When the etch step (*O)3Si(NH2) + H2O(g) → (*O)2Si(NH2)(OH) + *OH (H2O breaking the Si-O back bond) on α-cristobalite SiO2(101) with 4.9 single silanols per nm² (1.63 nm² cell) is calculated with HSE06-D3(BJ)//r2SCAN+rVV10 with a CCSD(T) cluster correction (remark: not checked against measurements), the adsorption energy before reaction (negative if bound) is -0.68 eV.